Simulation summary

r²SCAN gives a Ga atom (neighbours O at 1.88, 1.91 and 1.96 Å; H at 1.67 and 1.77 Å; nearest metal Zn at 3.04 Å; 1.67 Å from the defect) at an O vacancy holding two H (charge 0; as two H on metals; the missing O was bonded to 3 In and 1 Ga; nearest metals Ga at 1.7 Å, In at 2.1 Å, In at 2.3 Å, In at 2.6 Å and Zn at 3.4 Å) in amorphous InGaZnO4 (remark: not checked against measurements; a learned potential made the glass; with the core hole its sign may differ) an initial-state contribution to the Ga 1s binding energy shift from the average over Ga atoms in the defect-free film of 0.62 eV and an initial-state chemical shift of the Ga 1s XPS binding energy from the same atom's defect-free value of 0.30 eV.